Simulation summary

loss of an H atom from surface-bound Mo((CH3)3CN)2(N(CH3)2)2, leaving Mo((CH3)3CN)2(CH3NCH2)(N(CH3)2)* and H* on Mo(110) with a 24.0 B/nm² precoverage, slab cell with a surface area of 1.75 nm² | RPBE//rev-vdW-DF2 (remark: the search may have missed a lower arrangement of the layer; the clean surface's cell may differ in width) | energy of the transition state less that on the clean surface, both relative to the gas: 0.16 eV
CH3OH* → CH3O* + H* on Ru(10-15) with 2.4 Me-amd per nm², 1.69 nm² cell, Me-amd: N,N'-dimethylacetamidinate | RPBE//rev-vdW-DF2 (remark: the clean surface's cell may differ in width) | energy of the transition state less that on the clean surface, both relative to the gas: 0.81 eV
reaction AlH3(N(CH3)3)* → AlH3* + N(CH3)3* on Ir(111) precovered with 2.5 Me-amd per nm², 1.61 nm² cell, Me-amd: N,N'-dimethylacetamidinate | r2SCAN+rVV10//rev-vdW-DF2 (remark: the same calculation in rev-vdW-DF2 missed its lab check on clean surfaces' barriers; the barrier may be too high, as the path starts above the reactants' lowest state; the clean surface's cell may differ in width; the clean surface's value is doubtful) | energy of the transition state less that on the clean surface, both relative to the gas: 0.73 eV
the reaction Si2H6* → 2 SiH3* on Ni/Si-terminated NiSi(111) precovered with 8.6 CO per nm², 1.16 nm² cell | RPBE//rev-vdW-DF2 (remark: the saddle has no imaginary mode on a rigid slab; the surface itself rearranges; the layer rearranges into a higher form than its reference, and a lower one may exist; DFT didn't follow the whole path; it binds differently on the clean surface) | energy of the transition state less that on the clean surface, both relative to the gas: 2.35 eV
TaF* → Ta* + F* on Al-terminated Al3Ta(110) with 8.6 F/nm² preadsorbed, slab cell with a surface area of 1.4 nm² | rev-vdW-DF2 (remark: this method missed its lab check on clean surfaces' barriers; the barrier may be too high, as the path starts above the reactants' lowest state; the saddle has no imaginary mode on a rigid slab; the surface itself rearranges; the layer rearranges into a higher form than its reference, and a lower one may exist) | energy of the transition state less that on the clean surface, both relative to the gas: 1.81 eV
CH3CH2OH(ads) → CH3CHOH(ads) + H(ads) on acetylacetonate-covered Rh(111) (1.9 ligands/nm²), 1.57 nm² cell, acac: acetylacetonate | RPBE//rev-vdW-DF2 (remark: the clean surface's cell may differ in width) | energy of the transition state less that on the clean surface, both relative to the gas: 0.41 eV
reaction Cu(dmap)2* → Cu(CH3N(CH3)CH2C(CH3)O)(dmap)* + H* on Al-terminated θ-CuAl2(001) precovered with 2.7 C2H5 per nm², 1.83 nm² cell, dmap: 1-dimethylamino-2-propoxide | RPBE//rev-vdW-DF2 (remark: the clean surface was searched harder than the layer; further bonds break past the saddle) | energy of the transition state less that on the clean surface, both relative to the gas: 1.16 eV
SiH2I2* → SiH2I* + I* step on Si-terminated t-WSi2(112) at a CO precoverage of 9.6 nm⁻², slab cell with a surface area of 1.24 nm² | r2SCAN+rVV10//rev-vdW-DF2 (remark: the same calculation in rev-vdW-DF2 missed its lab check on clean surfaces' barriers; the layer has a lower arrangement that the search missed; the barrier may be too high, as the path starts above the reactants' lowest state; the surface itself rearranges; counts from the reactant's rearranged layer; the top may be too high, as its layer is in a higher form than the reactant's; the search may have missed a lower arrangement of the layer; may include a further rebuilding of the surface; the layer is metastable; only an estimate, as no saddle converged; it binds differently on the clean surface) | energy of the transition state less that on the clean surface, both relative to the gas: 1.67 eV